crystal & symmetry & case & theory & remark & electronic density of states near the Fermi level (within about 0.4 eV) [states/eV per atom] \\
\hline
Ba2Au3Sb3O8 & R32 & - & PBE+rVV10L & - & 0.379 \\
CoPtNi$_6$Si$_4$ & Pm & uniaxially strained by -0.8% along [010] & vdW-DF-C09 & - & 0.428 \\
Ti3MoN2 & C2221 & - & r2SCAN & - & 0.636 \\
AuCoSn$_2$ & P3m1 & +0.5% biaxial strain parallel to (0001) & r2SCAN & doubtful: the average over energy may be far from the value at the Fermi level itself, and can even change the other way & 0.626 \\
ordered W$_{0.5}$Mo$_{0.5}$Al$_5$ & P312 & at 12 GPa & r2SCAN & - & 0.154 \\
Zr2TiVSi8 & P2 & - & PBE & - & 0.312 \\
Mo$_2$Cu & P$\bar{3}$m1 & - & PBEsol & - & 0.932 \\
ordered Zr$_{0.5}$Ti$_{4.5}$Ge$_3$ & Amm2 & at 3 GPa & LDA & - & 0.736 \\